Al3NiPtRu (P4mm, tetragonal) by SevenNet-l3i5 (machine-learned potential) -> volume 13.5 Å³ per atom
AgLiB2Se4 (I-4, tetragonal), on the lattice of LiAgB2S4 by HSE -> calculated smallest direct gap 2.827 eV
HfTiMo2 (Fm-3m) by DFT-LDA -> density of states within about 0.2 eV of the Fermi level 1.459 states/eV per atom, mean Fermi velocity 4.582 10⁵ m/s
ZnHf3 (P4/mmm, tetragonal) by PET-OMat-S (machine-learned potential) (remark: without LO-TO splitting) -> highest zone-center phonon 158 cm⁻¹